Computed values

## Sn5GeSiC3 [Cm]
LAK results
remark: doubtful: it includes the strain energy of another functional's geometry
energy of mixing ΔE_mix (reference states: Sn5GeSi4 and Sn5GeC4, both in space group Imm2): 95.74 meV per atom